DFT results

HSE06 run on trigonal NaAlS2 [P-3m1] finished: computed smallest direct gap = 4.264 eV, hole mass (harmonic mean over directions) = 0.707 m_e
r2SCAN run on Sr4SnS5 [I4/mmm] finished: computed smallest direct gap = 0.923 eV